Q: What does HSE06 with spin–orbit coupling give for the GaAs/In$_{0.25}$Al$_{0.25}$Ga$_{0.5}$As$_{0.0625}$P$_{0.9375}$ interface, pseudomorphic on GaAs(001)?
A: The conduction band discontinuity ΔE$_{c}$ (positive if higher in In$_{0.25}$Al$_{0.25}$Ga$_{0.5}$As$_{0.0625}$P$_{0.9375}$) is 0.183 eV, the valence band discontinuity ΔE$_{v}$ (positive if higher in GaAs) is 0.507 eV, the computed bandgap of GaAs is 1.30 eV and the computed bandgap of In$_{0.25}$Al$_{0.25}$Ga$_{0.5}$As$_{0.0625}$P$_{0.9375}$ is 1.99 eV.